Simulation summary

At the PBEsol+DMFT level, a substitutional Fe impurity at the Si site (FeSi) in orthorhombic dicobalt silicide (x_Fe = 25%) shows a maximum long-time d-shell magnetic moment in the paramagnetic phase of 2.146 μ_B and a maximum short-time (τ = 0) d-shell moment of 2.509 μ_B.
At the SOGGA level, a neutral Co-on-Zn antisite (CoZn) in tetragonal Y<sub>2</sub>CoZn (P4/mmm) (32-atom supercell) shows a N(E) within ~0.4 eV of E<sub>F</sub> of 0.810 states/eV per atom, a spin polarization P close to the Fermi level of -10.49 %, a total spin magnetic moment of the cell of 4.566 μ_B and a largest single-site spin moment (m<sub>max</sub>) of 0.906 μ_B.
At the r2SCAN meta-GGA level, orthorhombic W<sub>2</sub>Pt<sub>3</sub>Pd(110) (Pmm2) (film thickness 9.0 Å) shows a surface energy σ of 2.2 J m-2.
According to r2SCAN+SOC, monoclinic ScBiS<sub>2</sub>(010) (C2/c) (film thickness 3.6 Å) (remark: doubtful: it includes the strain energy of another functional's geometry) has a surface energy σ of 0.5 J m-2.
At the r2SCAN meta-GGA level, monoclinic BeCdPb<sub>2</sub>As<sub>4</sub> (C2) shows an atomic volume of 27 A^3/atom.
At the r2SCAN meta-GGA level, a neutral N interstitial defect (N<sub>i</sub>) in cubic CsTe<sub>2</sub>O<sub>6</sub> (Fd-3m) (36-atom supercell) shows a N(E) within ~0.4 eV of E<sub>F</sub> of 0.074 states/eV per atom.
According to HSE06 hybrid DFT, a substitutional Mg impurity at the Ta site (MgTa) in cubic tantalum(IV) carbide (1-in-16 replacement) (remark: doubtful) has a N(E) within ~0.4 eV of E<sub>F</sub> of 0.284 states/eV per atom.
At the DFT (PBEsol) level, orthorhombic Ag<sub>2</sub>GeS<sub>3</sub>(100) (Imm2) (film thickness 5.7 Å) shows a surface energy σ of 0.3 J m-2.
According to r2SCAN meta-GGA, tetragonal ordered In<sub>0.5</sub>Ga<sub>0.5</sub>Te(101) (I4/mcm) (film thickness 13.0 Å) (remark: doubtful: the gap is so narrow that the bands may be crossed or inverted) has a calculated band-gap energy of 0.1 eV.
At the HSE06 hybrid DFT level, a neutral Cu interstitial in Na3HgF6 (R3) (30-atom cell) shows a total spin magnetic moment of the cell of 2 μ_B and a largest single-site spin moment (m<sub>max</sub>) of 1.274 μ_B.
At the r2SCAN meta-GGA level, a substitutional Bi impurity at the Si site (BiSi) in triclinic Pd<sub>13</sub>Si<sub>2</sub> (P-1) (1-in-4 replacement) shows a length of lattice vector a of 5.538 Å, a unit-cell parameter b of 6.650 Å, a c lattice constant of 7.002 Å, a mean dopant–neighbour distance over the 7 closest atoms of 2.744 Å and a relative change in mean atomic volume of 3.256 %.
At the DFT-LDA level, tetragonal ordered CuS<sub>0.5</sub>Te<sub>0.5</sub>(110) (I-42d) (film thickness 3.9 Å) shows an electron work function of 5.7 eV.
According to r2SCAN meta-GGA, trigonal Y<sub>3</sub>Sb<sub>2</sub>Te(10-10) (P-3m1) (film thickness 11.2 Å) has an electron work function of 3.9 eV.
According to r2SCAN+D3(BJ)-ATM, a neutral Ga vacancy defect (VGa) (site 2 of 3) in tetragonal Ga<sub>2</sub>AlP<sub>3</sub> (P-4m2) (48-atom supercell) (remark: doubtful) has a total spin magnetic moment of the cell of 0.169 μ_B and a largest single-site spin moment (m<sub>max</sub>) of 0.025 μ_B.
At the SOGGA level, a substitutional W impurity at the Ge site (WGe) in tetragonal molybdenum digermanide (1-in-18 replacement) (remark: doubtful: it includes the strain energy of another functional's geometry) shows an energy of substitution of 2.8 eV.
At the BEEF-vdW level, tetragonal PtAu<sub>4</sub>(101) (I4/m) (film thickness 3.4 Å) shows an electron work function of 5.4 eV.